Calculated properties

Crystal  Symmetry  Functional  Density of states within about 0.4 eV of the Fermi level [states/eV per atom]  Spin polarisation near the Fermi level [%]  Largest spin moment on one atom [μB]
ZrCrCN  P3m1  PBE  0.617  55.04  1.949